r2SCAN run on Ba2GaNbO6 (space group R-3m) finished: number of 5p electrons per barium atom in filled states = 5.9, band center ε_5p − E_VBM of occupied Ba states = -10.41 eV, number of 4s electrons per gallium atom in filled states = 0.5, band center ε_4s − E_VBM of occupied Ga states = -5.96 eV, number of 4p electrons per gallium atom in filled states = 0.8, band center ε_4p − E_VBM of occupied Ga states = -3.63 eV
r²SCAN+rVV10 run on C22H16N6O10Zn (space group P-1) finished: number of 3d electrons per zinc atom in filled states = 10, band center ε_3d − E_VBM of occupied Zn states = -4.40 eV, number of 2p electrons per carbon atom in filled states = 2.6, band center ε_2p − E_VBM of occupied C states = -4.94 eV, number of 2p electrons per oxygen atom in filled states = 4.6, band center ε_2p − E_VBM of occupied O states = -3.32 eV
r2SCAN run on Y3Ag4Ge4 (space group Immm) finished: number of 4d electrons per yttrium atom in filled states = 2.1, normalized first moment of the occupied Y 4d projected density of states about EF = -2.53 eV, number of 4d electrons per silver atom in filled states = 9.7, normalized first moment of the occupied Ag 4d projected density of states about EF = -5.46 eV, number of 4s electrons per germanium atom in filled states = 1.4, normalized first moment of the occupied Ge 4s projected density of states about EF = -8.95 eV
r²SCAN+rVV10 run on C12H8FN2O2V (space group P-1) finished: number of 2p electrons per carbon atom in filled states = 2.8, band center ε_2p − E_VBM of occupied C states = -4.94 eV, number of 2p electrons per oxygen atom in filled states = 4.7, band center ε_2p − E_VBM of occupied O states = -1.96 eV, number of 2p electrons per fluorine atom in filled states = 5.6, band center ε_2p − E_VBM of occupied F states = -3.45 eV
r²SCAN+U run on BaTi4O6 (space group Pmm2) finished: number of 5p electrons per barium atom in filled states = 5.9, band center ε_5p − E_VBM of occupied Ba states = -12.91 eV, number of 3d electrons per titanium atom in filled states = 2.3, band center ε_3d − E_VBM of occupied Ti states = -3.25 eV, number of 2p electrons per oxygen atom in filled states = 5.0, band center ε_2p − E_VBM of occupied O states = -4.99 eV
r²SCAN+rVV10 run on C9H9BN6O3 (space group P63/m) finished: number of 2p electrons per oxygen atom in filled states = 5.0, band center ε_2p − E_VBM of occupied O states = -3.98 eV, number of 2p electrons per nitrogen atom in filled states = 3.4, band center ε_2p − E_VBM of occupied N states = -5.47 eV
r2SCAN run on Ta6Mo (space group C2/m) finished: number of 5d electrons per tantalum atom in filled states = 4.0, normalized first moment of the occupied Ta 5d projected density of states about EF = -1.83 eV, number of 4d electrons per molybdenum atom in filled states = 5.4, normalized first moment of the occupied Mo 4d projected density of states about EF = -1.98 eV
r²SCAN+U run on Tl2NiAsF6 (space group P-1) finished: number of 4s electrons per arsenic atom in filled states = 1.8, band center ε_4s − E_VBM of occupied As states = -8.73 eV, number of 4p electrons per arsenic atom in filled states = 1.8, band center ε_4p − E_VBM of occupied As states = -3.77 eV, number of 2p electrons per fluorine atom in filled states = 5.6, band center ε_2p − E_VBM of occupied F states = -4.53 eV
r2SCAN run on La6Au5Sn (space group Cmmm) finished: number of 5d electrons per lanthanum atom in filled states = 2.2, normalized first moment of the occupied La 5d projected density of states about EF = -2.41 eV, number of 4f electrons per lanthanum atom in filled states = 0.2, normalized first moment of the occupied La 4f projected density of states about EF = -1.94 eV, number of 5d electrons per gold atom in filled states = 9.6, normalized first moment of the occupied Au 5d projected density of states about EF = -4.86 eV
r²SCAN+U run on MnPuF6·3H2O (space group Cc) finished: number of 2p electrons per oxygen atom in filled states = 5.0, band center ε_2p − E_VBM of occupied O states = -5.16 eV, number of 1s electrons per hydrogen atom in filled states = 0.3, band center ε_1s − E_VBM of occupied H states = -8.09 eV, number of 2p electrons per fluorine atom in filled states = 5.6, band center ε_2p − E_VBM of occupied F states = -4.19 eV
r²SCAN+rVV10 run on C14H8CdN4O4 (space group P21/c) finished: number of 4d electrons per cadmium atom in filled states = 10, band center ε_4d − E_VBM of occupied Cd states = -6.33 eV, number of 2p electrons per carbon atom in filled states = 2.6, band center ε_2p − E_VBM of occupied C states = -5.19 eV, number of 2p electrons per oxygen atom in filled states = 4.8, band center ε_2p − E_VBM of occupied O states = -3.23 eV
r²SCAN+rVV10 run on AuSnPSe3 (space group P-1) finished: number of 4p electrons per selenium atom in filled states = 4.4, band center ε_4p − E_VBM of occupied Se states = -3.34 eV